GGA-PBEsol gives CaCoTeO5 (C2/c) a lowest optical phonon at the zone centre (negative if imaginary) of -53.22 cm⁻¹.
MACE-MPA-0 (machine-learned potential) predicts that SrLa2 (I4/mmm) has a lowest optical phonon at the zone centre (negative if imaginary) of 58.87 cm⁻¹.
GGA-PBEsol gives Mg4NbRh5 (P4/mmm) a lowest optical phonon at the zone centre (negative if imaginary) of 64.99 cm⁻¹.
PET-OMat-S+D3(BJ) (machine-learned potential) predicts that Bi2Sb2STe5 (P2/m) has a lowest optical phonon at the zone centre (negative if imaginary) of 38.12 cm⁻¹.
GGA-PBEsol gives NaSO2Br (P21/m) a lowest optical phonon at the zone centre (negative if imaginary) of 37.17 cm⁻¹.
PET-OMat-S (machine-learned potential) predicts that Ru5Co2 (R-3m) has a lowest optical phonon at the zone centre (negative if imaginary) of 65.56 cm⁻¹.
GGA-PBEsol gives TiTaPtAl3 (Amm2) a lowest optical phonon at the zone centre (negative if imaginary) of 83.36 cm⁻¹.
PET-MAD-S 1.6+D3(BJ) (machine-learned potential) gives MgBi2F12 (P-1) a lowest optical phonon at the zone centre (negative if imaginary) of 64.97 cm⁻¹.
r2SCAN meta-GGA gives Zn7Ga3 (P-1) a lowest optical phonon at the zone centre (negative if imaginary) of 39.13 cm⁻¹.
MACE-MPA-0+D3(BJ) (machine-learned potential) predicts that RbBaHgBi (F-43m) has a lowest optical phonon at the zone centre (negative if imaginary) of 36.43 cm⁻¹.
SevenNet-l3i5 (machine-learned potential) gives Mg5Pt2 (C2/c) a lowest optical phonon at the zone centre (negative if imaginary) of 43.19 cm⁻¹.
MACE-MPA-0 (machine-learned potential) gives La2Mn2CGe2 (C2/m) a lowest optical phonon at the zone centre (negative if imaginary) of 71.28 cm⁻¹.
GGA-PBEsol predicts that Mg4CuZn (I422) has a lowest optical phonon at the zone centre (negative if imaginary) of 123.2 cm⁻¹.
PET-MAD-S 1.6 (machine-learned potential) gives Fr2RbNbTe4 (I-42m) a lowest optical phonon at the zone centre (negative if imaginary) of 21.66 cm⁻¹.
GGA-PBEsol predicts that Ba2N2F (C2/c) has a lowest optical phonon at the zone centre (negative if imaginary) of 66.63 cm⁻¹.
r2SCAN meta-GGA gives CaIn2SnBi2 (Pmc21) a lowest optical phonon at the zone centre (negative if imaginary) of 24.99 cm⁻¹.
GGA-PBEsol predicts that SrPdP (P63/mmc) has a lowest optical phonon at the zone centre (negative if imaginary) of 74.49 cm⁻¹.
PET-OMAD-S (machine-learned potential) predicts that Au7Cu2 (P-62m) has a lowest optical phonon at the zone centre (negative if imaginary) of 32.77 cm⁻¹.
MACE-MPA-0 (machine-learned potential) gives NbAu4Ag (P4/mmm) a lowest optical phonon at the zone centre (negative if imaginary) of 37.44 cm⁻¹.
GGA-PBEsol predicts that Zr2Ge (P4/nmm) has a lowest optical phonon at the zone centre (negative if imaginary) of 107.5 cm⁻¹.
GGA-PBEsol predicts that Sr2AlGeP (P21/m) has a lowest optical phonon at the zone centre (negative if imaginary) of 57.26 cm⁻¹.
r2SCAN meta-GGA gives Au3GeSb (P-1) (remark: doubtful) a lowest optical phonon at the zone centre (negative if imaginary) of 24.22 cm⁻¹.
GGA-PBEsol predicts that Sr2Ag (Pnma) has a lowest optical phonon at the zone centre (negative if imaginary) of 36.43 cm⁻¹.
PET-OMat-S (machine-learned potential) predicts that Sc2Ir3Zn (P-3m1) has a lowest optical phonon at the zone centre (negative if imaginary) of 98.82 cm⁻¹.